Within r2SCAN+rVV10//rev-vdW-DF2, the splitting of adsorbed O$_{2}$ into 2 adsorbed oxygen atoms on the iridium (111) surface carrying 1.2 cyclopentadienyl groups per square nanometer (1.61 nm² cell) (remark: the same calculation in rev-vdW-DF2 missed its lab check on clean surfaces' barriers; any barrier to entering the layer is left out) is found to have an energy of the transition state relative to the gas-phase reactant of -1.37 eV.
Within optB88-vdW//rev-vdW-DF2, the reaction Mo(CH2CHCH2)Cp(CO)2* → Mo(CH2CHCH)Cp(CO)2* + H* on Mo(110) precovered with 9.1 CO per nm² (1.75 nm² cell) (remark: the same calculation in rev-vdW-DF2 missed its lab check on clean surfaces' barriers; any barrier to entering the layer is left out) is found to have an energy of the transition state relative to the gas-phase reactant of -2.22 eV.
the Rh(111) surface step CH$_{3}$CH$_{2}$OH(a) → CH$_{3}$CH$_{2}$O(a) + H(a) (1.9 MeCp/nm² preadsorbed) (1.57 nm² cell) was studied in r2SCAN+rVV10//rev-vdW-DF2 (remark: the same calculation in rev-vdW-DF2 missed its lab check on clean surfaces' barriers; any barrier to entering the layer is left out; the slab's lower magnetic state isn't used), where its energy of the transition state relative to the gas-phase reactant equals -0.13 eV.
the reaction Ru(CH3)Cp(CO)2* → RuCp(CO)2* + CH3* on Ru(0001) precovered with 1.9 (Cp) per nm² (1.59 nm² cell) was studied in RPBE//rev-vdW-DF2, where its energy of the transition state relative to the gas-phase reactant equals 0.77 eV.